Computed values

ScZrN$_2$ in P4/mmm (spin-orbit: if heavy) was studied in phonons alone in r2SCAN, at 300 K, where its phonon-limited resistivity at 300 K in r2SCAN, with any correction for spin-orbit coupling equals 17.64 μΩ cm and its mean free path of electrons at 300 K in r2SCAN, with any correction for spin-orbit coupling equals 8.5 nm.
Within phonons alone in r2SCAN, at 300 K, ScMg$_4$Al$_3$B$_{16}$ in P6/mmm (spin-orbit: if heavy) is found to have a phonon-limited resistivity at 300 K in r2SCAN, with any correction for spin-orbit coupling of 7.01 μΩ cm and a mean free path of electrons at 300 K in r2SCAN, with any correction for spin-orbit coupling of 29.2 nm.
Mg$_4$Ta$_2$WAu$_5$ in P4/mmm (spin-orbit: if heavy) was studied in the Boltzmann equation for a metal (on r2SCAN's electron-phonon coupling, with PBEsol's spin-orbit correction), where its phonon-limited resistivity at 300 K in r2SCAN, with any correction for spin-orbit coupling equals 24.00 μΩ cm, its phonon-limited resistivity at 300 K along the best direction in r2SCAN, with any correction for spin-orbit coupling equals 17.69 μΩ cm, its ratio of the highest to the lowest resistivity by direction in r2SCAN, with any correction for spin-orbit coupling equals 4.75, its mean free path of electrons at 300 K in r2SCAN, with any correction for spin-orbit coupling equals 6.5 nm, its Drude lifetime of the electrons at 300 K in r2SCAN, with any correction for spin-orbit coupling equals 7.5 fs and its resistivity at 300 K of a square wire 8 nm wide in r2SCAN, with any correction for spin-orbit coupling equals 27.2 μΩ cm.
Within the Boltzmann equation for a metal (on r2SCAN's electron-phonon coupling, with PBEsol's spin-orbit correction), Ta$_3$WN$_4$ in P$\bar{6}$m2 (spin-orbit: if heavy) is found to have a phonon-limited resistivity at 300 K in r2SCAN, with any correction for spin-orbit coupling of 19.91 μΩ cm, a phonon-limited resistivity at 300 K along the best direction in r2SCAN, with any correction for spin-orbit coupling of 19.44 μΩ cm, a ratio of the highest to the lowest resistivity by direction in r2SCAN, with any correction for spin-orbit coupling of 1.08, a mean free path of electrons at 300 K in r2SCAN, with any correction for spin-orbit coupling of 8.5 nm, a Drude lifetime of the electrons at 300 K in r2SCAN, with any correction for spin-orbit coupling of 14.0 fs and a resistivity at 300 K of a square wire 8 nm wide in r2SCAN, with any correction for spin-orbit coupling of 34.9 μΩ cm.
ScTi$_2$B$_6$ in P6/mmm (spin-orbit: if heavy) was studied in phonons alone in r2SCAN, at 300 K, where its phonon-limited resistivity at 300 K in r2SCAN, with any correction for spin-orbit coupling equals 10.42 μΩ cm and its mean free path of electrons at 300 K in r2SCAN, with any correction for spin-orbit coupling equals 17.2 nm.
Within the Boltzmann equation for a metal (on r2SCAN's electron-phonon coupling, with PBEsol's spin-orbit correction), PdPtZn$_2$ in P4/mmm (spin-orbit: if heavy) is found to have a phonon-limited resistivity at 300 K in r2SCAN, with any correction for spin-orbit coupling of 3.90 μΩ cm, a phonon-limited resistivity at 300 K along the best direction in r2SCAN, with any correction for spin-orbit coupling of 2.96 μΩ cm, a ratio of the highest to the lowest resistivity by direction in r2SCAN, with any correction for spin-orbit coupling of 1.57, a mean free path of electrons at 300 K in r2SCAN, with any correction for spin-orbit coupling of 32.6 nm, a Drude lifetime of the electrons at 300 K in r2SCAN, with any correction for spin-orbit coupling of 25.1 fs and a resistivity at 300 K of a square wire 8 nm wide in r2SCAN, with any correction for spin-orbit coupling of 13.5 μΩ cm.
Within the Boltzmann equation for a metal (on r2SCAN's electron-phonon coupling, with PBEsol's spin-orbit correction), Cu$_3$GaTe$_4$ in I$\bar{4}$2m (spin-orbit: if heavy) is found to have a phonon-limited resistivity at 300 K in r2SCAN, with any correction for spin-orbit coupling of 28.22 μΩ cm, a phonon-limited resistivity at 300 K along the best direction in r2SCAN, with any correction for spin-orbit coupling of 25.97 μΩ cm, a ratio of the highest to the lowest resistivity by direction in r2SCAN, with any correction for spin-orbit coupling of 1.14, a mean free path of electrons at 300 K in r2SCAN, with any correction for spin-orbit coupling of 8.4 nm, a Drude lifetime of the electrons at 300 K of 14.4 fs and a resistivity at 300 K of a square wire 8 nm wide in r2SCAN, with any correction for spin-orbit coupling of 45.3 μΩ cm.
Within the Boltzmann equation for a metal (on r2SCAN's electron-phonon coupling, with PBEsol's spin-orbit correction), TaMo3 in P4/nmm (spin-orbit: if heavy) is found to have a phonon-limited resistivity at 300 K in r2SCAN, with any correction for spin-orbit coupling of 5.25 μΩ cm, a phonon-limited resistivity at 300 K along the best direction in r2SCAN, with any correction for spin-orbit coupling of 4.72 μΩ cm, a ratio of the highest to the lowest resistivity by direction in r2SCAN, with any correction for spin-orbit coupling of 1.44, a mean free path of electrons at 300 K in r2SCAN, with any correction for spin-orbit coupling of 22.2 nm, a Drude lifetime of the electrons at 300 K in r2SCAN, with any correction for spin-orbit coupling of 23.7 fs and a resistivity at 300 K of a square wire 8 nm wide in r2SCAN, with any correction for spin-orbit coupling of 18.0 μΩ cm.
In$_2$BiTe in P4/mmm (spin-orbit: if heavy) was studied in the Boltzmann equation for a metal (on r2SCAN's electron-phonon coupling, with PBEsol's spin-orbit correction), where its phonon-limited resistivity at 300 K in r2SCAN, with any correction for spin-orbit coupling equals 33.35 μΩ cm, its phonon-limited resistivity at 300 K along the best direction in r2SCAN, with any correction for spin-orbit coupling equals 32.64 μΩ cm, its ratio of the highest to the lowest resistivity by direction in r2SCAN, with any correction for spin-orbit coupling equals 1.03, its mean free path of electrons at 300 K in r2SCAN, with any correction for spin-orbit coupling equals 5.6 nm, its Drude lifetime of the electrons at 300 K in r2SCAN, with any correction for spin-orbit coupling equals 4.7 fs and its resistivity at 300 K of a square wire 8 nm wide in r2SCAN, with any correction for spin-orbit coupling equals 40.9 μΩ cm.
Within phonons alone in r2SCAN, at 300 K, Y4ZrRuRhN in C2 (spin-orbit: if heavy) is found to have a phonon-limited resistivity at 300 K in r2SCAN, with any correction for spin-orbit coupling of 179.59 μΩ cm and a mean free path of electrons at 300 K in r2SCAN, with any correction for spin-orbit coupling of 1.9 nm.
ScCoAl$_2$ in Cmcm (spin-orbit: if heavy) was studied in phonons alone in r2SCAN, at 300 K, where its phonon-limited resistivity at 300 K in r2SCAN, with any correction for spin-orbit coupling equals 26.83 μΩ cm and its mean free path of electrons at 300 K in r2SCAN, with any correction for spin-orbit coupling equals 4.8 nm.
Within the Boltzmann equation for a metal (on r2SCAN's electron-phonon coupling, with PBEsol's spin-orbit correction), MgZrSb in P4/nmm (spin-orbit: if heavy) is found to have a phonon-limited resistivity at 300 K in r2SCAN, with any correction for spin-orbit coupling of 15.28 μΩ cm, a phonon-limited resistivity at 300 K along the best direction of 10.39 μΩ cm, a ratio of the highest to the lowest resistivity by direction of 25.26, a mean free path of electrons at 300 K in r2SCAN, with any correction for spin-orbit coupling of 22.1 nm, a Drude lifetime of the electrons at 300 K in r2SCAN, with any correction for spin-orbit coupling of 36.7 fs and a resistivity at 300 K of a square wire 8 nm wide in r2SCAN, with any correction for spin-orbit coupling of 33.7 μΩ cm.
ScHfZrN3 in I4mm (spin-orbit: if heavy) was studied in the Boltzmann equation for a metal (on r2SCAN's electron-phonon coupling, with PBEsol's spin-orbit correction), where its phonon-limited resistivity at 300 K in r2SCAN, with any correction for spin-orbit coupling equals 13.50 μΩ cm, its phonon-limited resistivity at 300 K along the best direction in r2SCAN, with any correction for spin-orbit coupling equals 12.47 μΩ cm, its ratio of the highest to the lowest resistivity by direction in r2SCAN, with any correction for spin-orbit coupling equals 1.30, its mean free path of electrons at 300 K in r2SCAN, with any correction for spin-orbit coupling equals 7.9 nm, its Drude lifetime of the electrons at 300 K in r2SCAN, with any correction for spin-orbit coupling equals 7.7 fs and its resistivity at 300 K of a square wire 8 nm wide in r2SCAN, with any correction for spin-orbit coupling equals 22.9 μΩ cm.
TaZn3 in Pm-3m (spin-orbit: if heavy) was studied in the Boltzmann equation for a metal (on r2SCAN's electron-phonon coupling, with PBEsol's spin-orbit correction), where its phonon-limited resistivity at 300 K in r2SCAN, with any correction for spin-orbit coupling equals 11.95 μΩ cm, its phonon-limited resistivity at 300 K along the best direction in r2SCAN, with any correction for spin-orbit coupling equals 11.95 μΩ cm, its ratio of the highest to the lowest resistivity by direction in r2SCAN, with any correction for spin-orbit coupling equals 1.00, its mean free path of electrons at 300 K in r2SCAN, with any correction for spin-orbit coupling equals 14.0 nm, its Drude lifetime of the electrons at 300 K in r2SCAN, with any correction for spin-orbit coupling equals 18.2 fs and its resistivity at 300 K of a square wire 8 nm wide in r2SCAN, with any correction for spin-orbit coupling equals 33.5 μΩ cm.
Within phonons alone in r2SCAN, at 300 K, Zr3Al3N in Fd-3m (spin-orbit: if heavy) is found to have a phonon-limited resistivity at 300 K in r2SCAN, with any correction for spin-orbit coupling of 74.14 μΩ cm and a mean free path of electrons at 300 K in r2SCAN, with any correction for spin-orbit coupling of 3.9 nm.
CsZn2P2 in I4/mmm (spin-orbit: if heavy) was studied in phonons alone in r2SCAN, at 300 K, where its phonon-limited resistivity at 300 K in r2SCAN, with any correction for spin-orbit coupling equals 33.21 μΩ cm and its mean free path of electrons at 300 K in r2SCAN, with any correction for spin-orbit coupling equals 8.1 nm.
CaPt$_2$B in P6$_2$22 (spin-orbit: if heavy) was studied in the Boltzmann equation for a metal (on r2SCAN's electron-phonon coupling, with PBEsol's spin-orbit correction), where its phonon-limited resistivity at 300 K in r2SCAN, with any correction for spin-orbit coupling equals 69.17 μΩ cm, its phonon-limited resistivity at 300 K along the best direction in r2SCAN, with any correction for spin-orbit coupling equals 40.16 μΩ cm, its ratio of the highest to the lowest resistivity by direction in r2SCAN, with any correction for spin-orbit coupling equals 2.70, its mean free path of electrons at 300 K in r2SCAN, with any correction for spin-orbit coupling equals 3.0 nm, its Drude lifetime of the electrons at 300 K equals 7.0 fs and its resistivity at 300 K of a square wire 8 nm wide in r2SCAN, with any correction for spin-orbit coupling equals 49.6 μΩ cm.